First-principles data

Task: estimate the GGA-PBE result for AlCTaTi (P3̄m1).
Answer: DOS within ~0.2 eV of EF 0.267 states/eV per atom

Q: What does GGA-PBE give for AlCo₂CuO₄ (C2/m)?
A: The DOS within ~0.2 eV of EF is 0.347 states/eV per atom.

Task: estimate the GGA-PBEsol result for CrN₂Ti (P4/mmm) (biaxially strained by +2.4% in the (110) plane, cell otherwise fixed).
Answer: DOS within ~0.2 eV of EF 0.391 states/eV per atom, ⟨vF⟩ 5.067 10⁵ m/s, degree of spin polarisation around EF 0.19 %, maximum local spin moment 2.147 μ_B and avg. in-plane stress (+ = tension) 14.90 GPa

Q: What does GGA-PBE give for Fe₂Mo₂NbSc (Imm2) (+0.5% uniaxial deformation along [010])?
A: The DOS within ~0.2 eV of EF is 1.036 states/eV per atom, the total energy per atom referenced to zero strain is 0.233 meV/atom and the σ_uniaxial (tensile > 0) is 1.183 GPa.

Q: What does PW91 give for L11 PtCu (R-3m)?
A: The DOS within ~0.2 eV of EF is 0.416 states/eV per atom and the ⟨vF⟩ is 7.614 10⁵ m/s.

Task: estimate the WC result for MoN₂Ta (P6̄m2).
Answer: DOS within ~0.2 eV of EF 0.462 states/eV per atom and ⟨vF⟩ 4.723 10⁵ m/s

Q: What does r²SCAN give for PbYZn (Imma)?
A: The DOS within ~0.2 eV of EF is 0.642 states/eV per atom.

Task: estimate the PBE+D3(BJ) result for As₂B₃GaSb₂ (P3m1).
Answer: DOS within ~0.2 eV of EF 0.056 states/eV per atom

Q: What does GGA-PBE give for NiCu7 (C2/m)?
A: The DOS within ~0.2 eV of EF is 0.385 states/eV per atom.

Q: What does GGA-PBEsol give for AgGeTi (I4/mmm) (using the HfAgGe cell parameters)?
A: The DOS within ~0.2 eV of EF is 0.423 states/eV per atom.

Task: estimate the GGA-PBE result for MnP-type NiSi (Pnma) (-1.2% biaxial strain in the (100) plane).
Answer: DOS within ~0.2 eV of EF 0.286 states/eV per atom, total energy per atom referenced to zero strain 2.844 meV/atom and avg. in-plane stress (+ = tension) -2.717 GPa

Task: estimate the vdW-DF-C09 result for Co₃GePdSi₃ (R3) (+1% biaxial strain parallel to (0001)).
Answer: DOS within ~0.2 eV of EF 0.438 states/eV per atom

Task: estimate the SCAN result for Ni₃Pt (Cmmm) (sheared by +4.5% between the [010] and [100] axes).
Answer: DOS within ~0.2 eV of EF 0.468 states/eV per atom, ⟨vF⟩ 4.957 10⁵ m/s, degree of spin polarisation around EF -19.43 % and maximum local spin moment 1.027 μ_B

Q: What does PW91 give for anti-NiAs-type NNb (initial structure: NiAs type)?
A: The DOS within ~0.2 eV of EF is 0.318 states/eV per atom and the ⟨vF⟩ is 3.999 10⁵ m/s.

Task: estimate the LDA result for ordered InAs₀.₂₅Sb₀.₇₅ (Cmmm).
Answer: DOS within ~0.2 eV of EF 0.542 states/eV per atom

Task: estimate the LDA result for C54 Si₂Ti (Fddd).
Answer: DOS within ~0.2 eV of EF 0.353 states/eV per atom

Q: What does LDA give for BaCuO₃Sr (Imm2) (biaxially strained by -2.25% in the (001) plane, cell otherwise fixed)?
A: The DOS within ~0.2 eV of EF is 0.118 states/eV per atom.

Task: estimate the r²SCAN result for AsBiFe₂K (I4mm) (biaxially strained by +2.25% in the (100) plane, cell otherwise fixed).
Answer: DOS within ~0.2 eV of EF 0.555 states/eV per atom, degree of spin polarisation around EF -5.94 % and maximum local spin moment 2.325 μ_B

Task: estimate the GGA-PBE result for Al₄Cu (Ccce) (remark: doubtful: the k-mesh, or the interpolation on it, may be too coarse).
Answer: DOS within ~0.2 eV of EF 0.333 states/eV per atom

Task: estimate the r2SCAN+rVV10 result for hexagonal Sb2Te (P-3m1) (-1% biaxial strain in the (0001) plane) (remark: doubtful).
Answer: DOS within ~0.2 eV of EF 0.103 states/eV per atom

Task: estimate the GGA-PBE result for ordered NbS₀.₅Se₁.₅ (P3m1).
Answer: DOS within ~0.2 eV of EF 0.908 states/eV per atom

Q: What does LAK give for B2 W₀.₅Mo₀.₅ (pressure: 6 GPa)?
A: The DOS within ~0.2 eV of EF is 0.436 states/eV per atom and the ⟨vF⟩ is 6.849 10⁵ m/s.

Task: estimate the GGA-PBE result for Br₃N₃Ni₂Sc₂ (P6̄m2).
Answer: DOS within ~0.2 eV of EF 0.346 states/eV per atom, degree of spin polarisation around EF 14.28 % and maximum local spin moment 1.003 μ_B

Q: What does WC give for cuprostibite (Cu₂Sb) (+0.75% biaxial strain parallel to (001))?
A: The DOS within ~0.2 eV of EF is 0.320 states/eV per atom.